Calculated properties

Q: What does r2SCAN+rVV10 give for the reaction Zn-O + H2S → Zn-SH + H-O of one molecule with one Zn-O bond in InGaZnO4 in non-crystalline form (at one 2.06 Å bond picked as typical, with the attacked Zn bonded to 5 O, and the leaving O to 1 Ga, 1 Zn and 2 In at angles of 95°, 104° and 125° to the bond) (remark: a learned potential made the glass; other bonds change too; the molecule falls apart with no barrier; includes a lasting rearrangement of the glass)?
A: The ZPE correction to the reaction energy (from the gas-phase molecule and pristine glass) is 0.17 eV.

Q: What does DD-RSH-CAM give for a substitutional Fe impurity at the Si site in zircon-type hafnium orthosilicate (remark: a further charge may be stable; this method missed its lab check)?
A: The highest thermodynamically stable charge state is 2 e.

Task: estimate the optB88-vdW//rev-vdW-DF2 result for the reaction IrCp(CO)2* → IrCp(CO)* + CO* on Ir(111) precovered with 3.7 NH per nm² (surface cell area 1.61 nm²) (remark: the same calculation in rev-vdW-DF2 missed its lab check on clean surfaces' barriers; the layer has a lower arrangement that the search missed; the search may have missed a lower arrangement of the layer; it binds differently on the clean surface).
Answer: ETS(covered) − ETS(clean), both relative to the gas phase 0.80 eV

Task: estimate the PBEsol on rescaled r2SCAN geometries result for a freestanding 1.32-nm-thick (100)-oriented thin film of tantalum mononitride in Fm-3m, cubic (6-atomic-layer film with current flowing along [011] at 300 K) (remark: not checked against measurements).
Answer: width-normalised Sharvin conductance GSh/W 21.2 G₀/nm, Sharvin conductance per unit area 1.25 ×10¹⁵ S/m², ballistic G/A as a fraction of the bulk value 0.751 and fraction of bulk conductivity at the same constant scattering time 0.597

Task: estimate the HSE06 hybrid DFT result for the Sn-Nb pair (Sn_Hf–Nb_Hf) in baddeleyite-type hafnia (most stable geometry for each charge state) (remark: the supercell may bias an open shell's anisotropy; its two charges lie on unlike sites or axes; not checked against measurements).
Answer: defect level E(0/-2) − Ev, hydrostatic strain with ΔV/V₀ = -1.5% 4.623 eV, defect level E(0/-2) − Ev, hydrostatic strain with ΔV/V₀ = +1.5% 4.350 eV, thermodynamic transition level ε(0/-2) relative to the valence band maximum under -2% biaxial strain in the (001) plane 4.823 eV, thermodynamic transition level ε(0/-2) relative to the valence band maximum under +2% biaxial strain in the (001) plane 4.155 eV, CTL (0/-2) referenced to the valence band edge at -1% strain, uniaxial loading along [100] 4.569 eV and CTL (0/-2) referenced to the valence band edge at +1% strain, uniaxial loading along [100] 4.392 eV

Task: estimate the LAK + defect scattering theory result for B on Al's site near Al on Ru's site in ruthenium aluminide in Pm-3m, cubic (remark: not checked against measurements).
Answer: specific residual resistivity (dilute limit) 10.9 μΩ cm per at.%

Task: estimate the RPBE//r2SCAN+rVV10 result for the reaction Ga(acnac)2* + F* + Hacnac(g) → Ga(acnac)3* + HF(g) (acnac = 4-iminopent-2-en-2-olate) at a top Ga atom (originally bonded to 3 F and 2 O) on F-terminated β-Ga2O3(010) (11.6 F/nm²) (1.37 nm² surface cell) (remark: not checked against measurements; a state may be metastable; the surface is metastable, as it has a lower form).
Answer: energy of reaction for ligand uptake 0.38 eV

Task: estimate the HISS result for an Si₂=N• dangling bond with added H near the polar-face Si3N4/Al0.25Ga0.75N interface (Si3N4/Al0.25Ga0.75N interface #2 (N-polar, (000-1)), 4.6 Å on the amorphous Si3N4 side) (remark: one site in one model; shallow levels aren't counted; a lower structure may be missing).
Answer: lowest-energy charge state over the entire Al0.25Ga0.75N bandgap 0.00 e

Q: What does DD-r2SCAN give for the H-Ca pair (H_i–Ca_Y) in cubic yttria (most stable geometry for each charge state) (remark: not checked against measurements)?
A: The V_rel (q = 0) is 4.0 Å^3, the lowest (most negative or least positive) strain derivative of the formation energy among defect orientations, (001) biaxial tension, q = 0 is -60 meV/%, the upper bound over defect orientations of the formation energy change per unit tensile biaxial strain in the (001) plane, defect charge 0 is -12 meV/%, the lowest slope of formation energy vs. tensile strain among defect orientations, uniaxial stress along [110], charge 0 is -39 meV/% and the strain derivative of the defect formation energy for uniaxial stress along [110] (tensile strain positive), charge state 0, maximum over defect orientations is -1 meV/%.

Q: What does r2SCAN with half a core hole give for an O atom (neighbours In at 2.08 Å (which has 5 O), In at 2.16 Å (5 O), In at 2.23 Å (5 O), In at 2.24 Å (4 O); 2.61 Å from the defect) at an O vacancy (charge 0; the missing O was bonded to 4 In; nearest metals In at 1.7 Å, In at 2.0 Å, In at 2.3 Å, In at 2.7 Å and In at 3.4 Å) in amorphous In2O3 (remark: such values missed their lab check; a learned potential made the glass)?
A: The oxygen K-edge absorption threshold shift ΔE relative to the same atom in the absence of the defect is -0.17 eV and the centre-of-gravity shift of the O K-edge absorption spectrum with respect to the same atom in the defect-free cell is 0.05 eV.

Q: What does r2SCAN ΔSCF on r2SCAN+rVV10 geometries give for a surface Ti atom (bonded to 9 Ti, and to O of the adsorbate; level with the adsorbate-free surface's top heavy atom) beside reacted iPrOH (split into C3H7O (on Ti) and H (on Ti)) on bare (0001)-oriented titanium surface (coverage 0.84 × 10¹⁴ cm⁻²) (remark: its lab check passed, but had no case like this; other products may be lower)?
A: The binding energy of the Ti 2p3/2 photoemission line (zero at the Fermi level, calibrated using one measured line) is 453.79 eV, the Ti 2p3/2 BE shift from the substrate signal is 0.07 eV, the initial-state term of ΔEB(Ti 2p3/2) relative to the substrate line is 0.19 eV and the core-hole screening contribution to the Ti 2p3/2 BE shift relative to the substrate signal is -0.12 eV.

Q: What does DD-r2SCAN + one-dimensional multiphonon theory with HSE06 coupling give for Mo on Ti's site in rutile TiO2 in P42/mnm (net spin 0 μB at charge +2 and 1 μB at charge +1) (remark: depends on the cell's size; from an extrapolated curve; other routes probably dominate; such values missed their lab check badly, and real capture can be far faster)?
A: The electron capture cross section by direct multiphonon emission at 300 K for the defect in charge state +2 is 8.6e-16 cm².

Q: What does transition-state theory on RPBE with PBEsol's prefactor give for an adsorbed Ni monomer on Rh(111) stretched biaxially by 3% (remark: not checked against measurements)?
A: The hopping rate per path in the easiest direction at 25 °C is 2.3e+09 s⁻¹, the hopping rate per path in the easiest direction at 100 °C is 1e+10 s⁻¹, the hopping rate per path in the easiest direction at 250 °C is 5.4e+10 s⁻¹ and the hopping rate per path in the easiest direction at 400 °C is 1.4e+11 s⁻¹.

Q: What does r2SCAN meta-GGA give for a near-interface Si vacancy bearing 2 H atoms in the Si4O5N2/Si(001) stack (in the silicon, 3.4 Å away from interface 1) (remark: one site in one model; the same calculation in HSE06 missed its lab check)?
A: The ε(0/-1) − E_VBM, Si is 0.64 eV.

Q: What does DD-r2SCAN give for N on O's site next to Sc on Hf's site in HfZrO4 in Pc (an ordered alloy, in its lowest form at each charge) (remark: not checked against measurements)?
A: The relaxation volume in charge state +2 with the Fermi level at the valence band maximum is 3.7 Å^3, the relaxation volume at charge +2, Fermi level at the bottom of the conduction band is 8.0 Å^3, the gradient of formation energy against tensile biaxial strain, (001) plane, charge +2, p-type limit (EF at VBM) is -77 meV/% and the strain coefficient of the formation energy for uniaxial stress along [100], tension positive, charge state q = +2, EF = VBM is -2 meV/%.

Q: What does HSE06 hybrid DFT give for Fe on Zr's site in free-standing monolayer 1T-ZrSe2 (remark: a shallow level, mostly set by the cell's size; depends on the cell's size; such values missed their lab check)?
A: The (0/1−) charge transition level above the VBM is 0.20 eV, the (0/1−) charge transition level below the CBM is 1.01 eV and the ε(0/-1) vs. vacuum is -5.98 eV.

Q: What does RPBE on r2SCAN geometries give for dissolved Ir in Mo3Si in Pm-3n (rich limits set by the pure elements or spontaneous vacancies, ignoring other compounds) (remark: not checked against measurements)?
A: The activation energy for interstitial diffusion at equilibrium under Mo-rich conditions, referenced to the most stable site is 6.96 eV and the activation energy for interstitial diffusion at equilibrium under Si-rich conditions, referenced to the most stable site is 6.32 eV.

Task: estimate the r2SCAN meta-GGA result for an O atom (bonded to 3 In and 1 Ga; 3.14 Å from the defect) at interstitial H (charge -1; as a hydroxyl; nearest metals Ga at 2.4 Å, Zn at 2.6 Å, In at 2.8 Å, Ga at 3.0 Å and Ga at 3.1 Å) in amorphous mixed oxide of indium, gallium and zinc in the atomic proportions 2:3:1 (remark: not checked against measurements; a learned potential made the glass; metals trap two of the electrons, and in HSE06 such forms are almost never as stable as charge +1; includes a lasting rearrangement of the glass; without the cell's charged background, about 0.2 eV higher per unit of positive charge; with the core hole its sign may differ).
Answer: O 1s BE shift (initial state only) vs. mean O BE of the defect-free film -0.23 eV and initial-state O 1s core-level binding energy shift relative to the same atom in the defect-free structure 0.12 eV

Q: What does RPBE ΔSCF on r2SCAN+rVV10 geometries give for a surface Ti atom (bonded to 5 N, and to In of the adsorbate; 0.1 Å below the adsorbate-free surface's top heavy atom) beside the adsorbed product of the step InMe3 → InMe2* + Me* on pristine TiN(100) (coverage 0.86 × 10¹⁴ cm⁻²) (remark: its lab check passed, but had no case like this; its calibration, in a metal, may not carry over; the product may have lower forms)?
A: The binding energy of the Ti 2p3/2 photoemission line (zero at the Fermi level, calibrated using one measured line) is 454.72 eV.

Q: What does HSE06 hybrid DFT give for the N-Ga pair (N_O–Ga_Sn) in rutile stannic oxide in P4_2/mnm, tetragonal (charge -1, spin 1/2, about C2v symmetry, nucleus: O with 3 Sn at 2.06 to 2.08 Å, 2.97 Å from the atom with the most spin, mean of 4 alike)?
A: The isotropic ¹⁷O HFCC is -2.42 MHz, the anisotropic part b of the ¹⁷O hyperfine interaction (A∥ = a_iso + 2b) is -2.06 MHz, the ¹⁷O CQ is 6.52 MHz, the asymmetry parameter of the electric-field-gradient (EFG) tensor is 0.06, the spin density integrated over the atom's Voronoi cell is 0.010 electrons and the p-orbital spin population in the atom's PAW sphere is 0.008 electrons.

Q: What does HSE06 on r2SCAN geometries give for an O atom (bonded to 4 Zn at 1.94 to 2.06 Å) in indium zinc oxide (amorphous, 1 In per 5 Zn) (defect-free, melt-quenched sample 5) (remark: such values missed their lab check; a learned potential made the glass)?
A: The C_Q(¹⁷O) is -3.28 MHz.

Q: What does LAK on r2SCAN geometries give for an O atom (bonded to 3 In and 1 Zn; 3.27 Å from the defect) at an O vacancy with one H 3.4 Å away (charge -1; as H on metal; the missing O was bonded to 1 In, 1 Ga and 2 Zn; the metals nearest to the vacant site are In at 1.4 Å, In at 2.1 Å, In at 2.1 Å, Zn at 3.0 Å and Ga at 3.4 Å) in amorphous mixed oxide of indium, gallium and zinc in the atomic proportions 4:2:3 (remark: such values missed their lab check; a learned potential made the glass; metals trap two of the electrons, and in HSE06 such forms are almost never as stable as charge +1)?
A: The C_Q(¹⁷O) is -2.41 MHz.

Q: What does HSE06 hybrid DFT give for an adatom of H on free-standing monolayer BiOCl (remark: the same atoms are lower as another defect; not checked against measurements)?
A: The binding energy of the free neutral atom to the sheet (positive if bound) is 0.01 eV.

Task: estimate the PBEsol ΔSCF on HSE06 geometries result for an O atom (bonded to 1 Ga at 1.88 Å and 3 Zn at 2.02 to 2.17 Å; 5.0 Å from the defect's centre; 5.8 Å into the amorphous InGaZn4O7 from the other interface) at an O vacancy (charge 0; 5.5 Å into the amorphous InGaZn4O7 from the interface) in a stack of bilayer of a-HfO2 on top of a-InGaZn4O7 (remark: atoms' shifts narrowly missed their lab check; one small model of the interface).
Answer: ΔEB(O 1s) relative to the same atom in the defect-free system 0.26 eV, initial-state part of the defect-induced O 1s BE shift (same atom, with vs. without the defect) 0.38 eV and O 1s chemical shift due to final-state effects, relative to the same atom in the defect-free system -0.12 eV